compound  symmetry  case  method  remark  smallest-magnitude principal value of the ²⁷Al hyperfine tensor [MHz]  ²⁷Al principal hyperfine constant A$_{ii}$ (middle in magnitude) [MHz]  largest-magnitude principal value of the ²⁷Al hyperfine tensor [MHz]
wurtzite aluminum nitride  P6$_{3}$mc  Zr–Zr defect pair (ZrAl–ZrAl), charge -1, spin 1/2, about Cs symmetry, nucleus: Al with 4 N at 1.80 to 1.92 Å, 3.2 Å from the atom with the most spin, mean of 2 alike  DFT-HSE06  the isotropic part lacks core polarization  20.9  21.0  25.2
monoclinic zirconia  P2$_{1}$/c  H–Al defect pair ($\mathrm{H_{i}}$–$\mathrm{Al_{Zr}}$), charge +1, spin 1/2, about C1 symmetry, nucleus: Al with 6 O at 1.88 to 2.17 Å, part of the defect, 2.95 Å from the atom with the most spin  DFT-HSE06  a lower, rearranged state exists; the isotropic part lacks core polarization  -0.34  -1.84  -2.13
rutile GeO2  P42/mnm  Al on Ge's site next to Ga on Ge's site, charge 0, spin 1, about Cs symmetry, nucleus: Al with 6 O at 1.84 to 2.00 Å, part of the defect, 2.0 Å from the atom with the most spin  DFT-HSE06  the isotropic part lacks core polarization  -6.34  -7.67  -8.11
alpha-Al2O3  R-3c  N on O's site next to Zn on Al's site, charge -1, spin 1/2, about C1 symmetry, nucleus: Al with 1 N at 1.86 Å and 5 O at 1.86 to 2.01 Å, 1.86 Å from the atom with the most spin  DFT-HSE06  the isotropic part lacks core polarization  -30.8  -33.0  -33.5
HfZrO4  Pc  Al on Zr's site next to W on Hf's site, polar orthorhombic phase, Hf and Zr in alternate (001) planes, charge -2, spin 3/2, about C1 symmetry, nucleus: Al with 6 O at 1.87 to 2.08 Å, part of the defect, 3.62 Å from the atom with the most spin  DFT-HSE06  the isotropic part lacks core polarization  11.3  11.3  13.7
bixbyite yttrium oxide  -  Al substituting for Y (AlY), charge +1, spin 1/2, on the Y site with 6 O at a mean 2.28 Å, about C1 symmetry, nucleus: Al with 4 O at 1.82 to 1.88 Å, part of the defect, 2.89 Å from the atom with the most spin  DFT-HSE06  the isotropic part lacks core polarization  -4.06  -5.07  -5.37
tetragonal SrTiO3  I4/mcm  Al on Ti's site next to interstitial H, charge +1, spin 1/2, about C1 symmetry, nucleus: Al with 6 O at 1.85 to 2.06 Å and 1 H at 2.06 Å, part of the defect, 1.89 Å from the atom with the most spin  DFT-HSE06  some of the distortion may be the host's own; the isotropic part lacks core polarization  -25.3  -25.9  -27.2
β-silicon nitride  -  Ti–Al defect pair (TiSi–AlSi), charge 0, spin 1/2, about C1 symmetry, nucleus: Al with 4 N at 1.81 to 1.90 Å, part of the defect, 1.9 Å from the atom with the most spin  DFT-HSE06  the isotropic part lacks core polarization  -18.5  -19.7  -20.0
sinoite (disilicon dinitride oxide)  -  Al–Al defect pair (AlSi–AlSi), charge 0, spin 1, about C1 symmetry, nucleus: Al with 1 O at 1.70 Å and 3 N at 1.81 to 1.87 Å, part of the defect, 1.87 Å from the atom with the most spin  DFT-HSE06  the isotropic part lacks core polarization  -11.0  -11.4  -12.0
hafnium oxide (HfO$_{2}$)  Pca2$_{1}$  F–Al defect pair (FO–AlHf), charge +1, spin 1/2, on the O site with 3 Hf at a mean 2.10 Å, about C1 symmetry, nucleus: Al with 5 O at 1.88 to 1.98 Å, part of the defect, 1.89 Å from the atom with the most spin  DFT-HSE06  a lower, rearranged state exists; the electron may be partly the host's own; the isotropic part lacks core polarization  -32.9  -34.6  -35.7